DFT results

crystal	symmetry	system	theory	volume [Å³ per atom]
ordered Ga₀.₆Al₀.₄P₀.₆Sb₀.₄	Imm2	under biaxial strain of -1% in the (001) plane	PET-OMat-S (machine-learned potential)	23.9
LiIrSe2	R-3m	+3% biaxial strain in the (11-20) plane	DFT (r2SCAN)	19.4